{"compound": "Zr₄Si₄Se₃S", "space_group": "#107", "method": "PBE0-1/3", "remark": "doubtful: it includes the strain energy of another functional's geometry", "energy relative to the composition-weighted average of ZrSiS and ZrSiSe in their P4/nmm forms [meV atom⁻¹]": 9.216}